First-principles data

Within r2SCAN+U, PrBi8Fe7(BO3)16 (No. 1) is found to have a formation energy of -2.2 eV/atom.